Computed values

ωB97X-D3(BJ) predicts that an intermediate of the gas-phase oxidative addition Ni(PF3)3 + H2 → NiH2(PF3)3 (singlet, with both the old and the new bonds) has an entropy at 298 K and 1 bar relative to the separated reactants of -95.1 J/(mol K) and a total Hirshfeld charge on the first reactant's atoms of -0.08 e.
DFT-PBEsol gives cation-codoped polar orthorhombic HfO2 containing Al (6.25% of cation sites) and Nb (6.25% of cation sites) (stress-free, one quasi-random Hf28Al2Nb2O64 cell, uniform polarization reversal with oxygen crossing the cation planes, through Pbcm) (remark: the same calculation in r2SCAN+rVV10 missed its lab check; real films switch at far lower fields) an intrinsic coercive field from the path's steepest slope (forward) of 16.4 MV/cm and an intrinsic coercive field from the path's steepest slope (backward) of 15.7 MV/cm.
rev-vdW-DF2 on r2SCAN+rVV10 geometries predicts that one silicon atom on free-standing single-layer hexagonal BN containing a single nitrogen vacancy (the relaxed defect's two sides differ, and one is called the upper) (remark: r2SCAN+rVV10 missed the one such barrier measured; partly strain, at r2SCAN+rVV10's lattice constant) has an energy relative to the free atom (at the transition state for passing through) of -1.94 eV and an energy relative to an adatom on the pristine sheet (at the transition state for passing through) of -1.17 eV.
HSE06 on r2SCAN geometries predicts that a Ga atom (bonded to 4 O; 3.36 Å from the defect) at interstitial H (charge -1; as H on metal; nearest metals Ga at 1.5 Å, Ga at 2.5 Å, Ga at 2.6 Å, Zn at 3.2 Å and Ga at 3.4 Å) in low-density amorphous InGaZnO4 (5.53 g/cm³) (remark: such values missed their lab check; a learned potential made the glass; usually not the lowest form at this charge; includes a lasting rearrangement of the glass) has a quadrupole coupling C_Q of ⁷¹Ga of -22.4 MHz.
ωB97X-D3(BJ) gives the transition state of the gas-phase reaction HfCpCl3 + cyclo[NHSiH2NHSiH2] → Hf(cyclo[NSiH2NHSiH2])CpCl2 + HCl (singlet path; second reactant: a molecular model of a silazane ring of two Si; surface modeled: silicon nitride) a magnitude of the imaginary frequency of 649 cm-1 and a total Hirshfeld charge on the first reactant's atoms of -0.03 e.
r2SCAN + Landauer transport gives the bcc Ta(110) / Al-terminated θ-CuAl2(110) junction (listed from the bottom up, matched at 10:4 surface cells, strained by up to 1.4%, each crystal's close-packed rows turned from the last one's by 3°) (remark: this method missed its lab check on sharp joins of pure metals; an idealized interface; may not be converged; a lower structure may exist) a specific resistance of 1.23 fΩ m², a mean electron reflection probability (incident from the lower Ta) of 71.6 %, a mean electron reflection probability (incident from the upper CuAl2) of 46.3 % and a Landauer conductance per area of 0.4790 ×10¹⁵ S/m².
PBEsol on HSE06 geometries predicts that the aluminum–vacancy complex (Al_Ga–V_Ga) in α-gallium nitride (charge -2, spin 1/2, about C1 symmetry, nucleus: Al with 4 N at 1.80 to 1.92 Å, part of the defect, 3.88 Å from the atom with the most spin) has a quadrupole coupling eQVzz/h of ²⁷Al of -8.78 MHz and a net spin on the atom (in its Voronoi cell) of 0.000 electrons.
transition-state theory on r2SCAN+rVV10 predicts that the reaction HfCl4 → HfCl3* + Cl* at a full inhibitor layer of (dimethylamino)trimethylsilane (bound by SiMe3(NMe2) → SiC5H14N* + ½ H2; 1.9 per nm²), less one molecule per cell, on bare Ru(0001) surface (1.57 nm² cell, gas at 10 Pa) (remark: not checked against measurements; with estimated vibrations) has a Arrhenius activation energy of the reaction from the adsorbed state (250 °C) of 0.71 eV, a log10 of the prefactor of the reaction from the adsorbed state in s⁻¹ (250 °C) of 13.1, a log10 of the rate constant of the reaction from the adsorbed state in s⁻¹ (250 °C) of 6.3, a log10 of the reverse rate constant in s⁻¹ (250 °C) of 8.4 and a log10 of the forward rate per site in s⁻¹, ignoring the reverse reaction (250 °C) of 4.1.
PBE0-D3(BJ)//ωB97X-D3(BJ) predicts that the gas-phase dissociative electron attachment e⁻ + ZnEtF → ZnEt⁻ + F (remark: not checked against measurements) has a thermochemical threshold energy at 0 K of 4.60 eV.
r2SCAN+rVV10 predicts that one H2 molecule in H-containing amorphous SiBCN (8 at.% H, simulated as Si28B24N54C8H10) (at one cell's lowest site, centred 2.82 Å from the nearest atom of the undisturbed glass, closest contact H to H 2.68 Å, at rest) (remark: the glass is a bond-switching model; for the intact gas, which may also react with the glass) has a harmonic wavenumber of the guest with the glass held still (highest mode) of 4310 cm-1, a harmonic wavenumber of the guest with the glass held still (2nd highest mode) of 350 cm-1, a harmonic wavenumber of the guest with the glass held still (3rd highest mode) of 230 cm-1 and a harmonic wavenumber of the guest with the glass held still (4th highest mode) of 170 cm-1.
r2SCAN on r2SCAN+rVV10 geometries predicts that an unsupported (0001) slab of corundum-type α-Ga2O3 (space group R-3c) containing 8 cation layers (indexed on a 5.0 × 5.0 × 13.4 Å cell, bare) (remark: not checked against measurements) has a surface energy (mean of both faces) of 1.26 J/m2, an energy relative to the bulk β (C2/m) phase of 241.0 meV per cation, an energy of the crystal that it was cut from relative to the bulk β (C2/m) phase of 28.6 meV per cation and a magnitude of the difference between its faces' vacuum levels of 0.00 eV.
PBEsol + Landauer transport gives the asymmetric 48.2° grain boundary (5 -7 1)/(-1 -1 1) (Σ15) in L12 Zr3Al (remark: the same calculation in r2SCAN missed its lab check on pure metals' clean boundaries) a specific resistance of 2.72 fΩ m², a mean electron reflection probability (incident from the (5 -7 1) grain) of 58.4 %, a mean electron reflection probability (incident from the (-1 -1 1) grain) of 56.7 % and a Landauer conductance per area of 0.2119 ×10¹⁵ S/m².
DFT-r2SCAN predicts that a Zn atom (bonded to 4 O; 3.00 Å from the defect) at interstitial H (charge -1; as H on metal; nearest metals Zn at 1.6 Å, Ga at 2.6 Å, Zn at 2.6 Å, Zn at 3.0 Å and Ga at 3.1 Å) in amorphous oxide of Ga and Zn in the atomic ratio 1:1 (remark: not checked against measurements; a learned potential made the glass; usually not the lowest form at this charge; without the cell's charged background, about 0.2 eV higher per unit of positive charge; with the core hole its sign may differ) has an initial-state Zn 1s binding-energy shift (relative to its element's mean in the defect-free film) of -0.45 eV and an initial-state Zn 1s binding-energy shift (relative to the same atom without the defect) of -0.10 eV.
transition-state theory on HSE06-D3(BJ)//r2SCAN+rVV10 (no better than guessing on published processes) gives the initial uptake of methylsilane with no inhibitor on bare (100)-oriented Si substrate with p(2×2)-ordered buckled dimers vs. an a-SiO2 substrate with 4.1 surface OH groups/nm² (precursor at 10 Pa) (remark: r2SCAN+rVV10 missed its lab check on sticking probabilities; first steps on ideal surfaces, not a film's selectivity; one patch of a glass that a learned potential made; the limits are for a further step that takes 1 s or no time; the slab has a lower form; this approach missed its lab check on selectivity; uptake on bare Si may be too low) a lower limit of log10 of the uptake rate on bare Si over that on SiO2 (600 °C) of 7.3 and a upper limit of log10 of the uptake rate on bare Si over that on SiO2 (600 °C) of 8.4.
r2SCAN+rVV10 predicts that Si2H6 adsorbed on bare AlN(10-10) (coverage 1.08 per nm², intact) (remark: not checked against measurements; at best metastable, as a reacted form is lower in r2SCAN+rVV10) has an adsorption energy (negative if bound) of -0.85 eV.
ωB97M(2)//PBE0-D3(BJ) gives the gas-phase reaction SnMe4 + NH3 → SnMe3(NH2) + CH4 (remark: not checked against measurements; the barrier from the reactants' complex may be much higher) an activation enthalpy at 298 K (one step, from separated reactants) of 176.8 kJ/mol.
transition-state theory on optB88-vdW//r2SCAN+rVV10 gives the reaction [CHO2]* + HfCp(NMe2)3 → NMe2* + [CHO2]Hf(C5H5)(NMe2)2* (HfCp(NMe2)3 = (cyclopentadienyl)tris(dimethylamido)hafnium) at a full inhibitor layer of HCOOH (bound by HCOOH → CHO2* + ½ H2; 6.7 per nm²) on bare Cu(111) surface (1.48 nm² cell, gas at 10 Pa) (remark: not checked against measurements; a lower path may exist; a surface atom is drawn up, over an unknown barrier; an unconfirmed saddle; with estimated vibrations) a log10 of the rate constant of the reaction from the adsorbed state in s⁻¹ (250 °C) of -0.2.
DFT-r2SCAN gives a Si dangling bond (backed by one Ge, one O and one Si) with added OH near the interface of HfO2/SiO2 on Si0.5Ge0.5(001) strained to Si (0.6 Å into the Si0.5Ge0.5 from interface 1, the upper (001) face of Si0.5Ge0.5 against SiO2) (remark: one site in one model; the site was built around H, so may be tight; a lower structure may be missing; not checked against measurements) a passivation reaction energy (negative if exothermic) exchanging atoms with O2 molecules and H2 molecules (Fermi level at mid-gap of Si0.5Ge0.5) of -4.52 eV and a passivation reaction energy (negative if exothermic) from H2O, releasing 1/2 H2 (Fermi level at mid-gap of Si0.5Ge0.5) of -2.04 eV.
r2SCAN ΔSCF on HSE06 geometries gives a Si atom (bonded to 1 O at 1.88 Å and 3 Si at 2.33 to 2.37 Å; 2.5 Å from the defect's centre; 0.7 Å into the Si0.75Ge0.25 from the interface) at interstitial H (charge +1; 1.3 Å into the amorphous SiO2 from the interface) in a stack of SiO2-capped Si0.75Ge0.25(110) pseudomorphically strained to silicon (remark: atoms' shifts narrowly missed their lab check; one small model of the interface; the frozen core made Si's shifts 12% too large in test molecules) a core-level Si 2p binding-energy shift (relative to the mean line inside the Si0.75Ge0.25 without the defect) of 1.45 eV.
B2GP-PLYP-D3(BJ)//ωB97X-D3(BJ) predicts that the gas-phase dissociation SiH3(NC4H8) → SiH3 + NC4H8 (ligand: pyrrolidino) (remark: not checked against measurements) has a bond dissociation energy at 0 K of 3.77 eV.
CCSD(T)//ωB97X-D3(BJ) gives dissociative electron capture by gaseous (CF3)2CHOH to give CF3CH(O)CF3⁻ and atomic hydrogen (parent molecule: hexafluoroisopropanol) (remark: not checked against measurements) a thermochemical threshold energy at 0 K of 1.31 eV.
LAK on r2SCAN geometries predicts that Ge (Fd-3m) with As on 1.56% of the Ge sites (6.8×10²⁰ cm⁻³) (periodic array of neutral dopants, at the undoped r2SCAN lattice, no spin-orbit coupling, conduction band edge taken at L) (remark: not checked against measurements) has an energy of the conduction valley at Γ relative to the band edge (undoped host) of 0.032 eV, a change on doping in the energy of the conduction valley at Γ relative to the band edge of -0.029 eV, an energy of the conduction valley at 0.81 of the way from Γ to X relative to the band edge (undoped host) of 0.301 eV and a change on doping in the energy of the conduction valley at 0.81 of the way from Γ to X relative to the band edge of 0.005 eV.
r2SCAN+rVV10 with HSE06 band edges gives a rhenium substitutional on tungsten (Re_W) in 2H-tungsten diselenide (No. 194) (remark: spin-orbit coupling matters here, and is left out; less sure for a partly filled d or f shell) a transition level above valence band (+1/0) of 1.08 eV and a transition level below conduction band (+1/0) of 0.42 eV.
rev-vdW-DF2 predicts that an ordered monolayer of the thiol C12H26S (R-SH → RS* + H*, R = dodecyl, H* on a surface anion) on bare wurtzite ZnO(10-10) (4.47 molecules per nm², 3 per cell) (remark: this kind of calculation missed its lab check; such changes were mostly too negative) has a change in work function on coating (the step in the vacuum level, with no band bending) of -0.90 eV.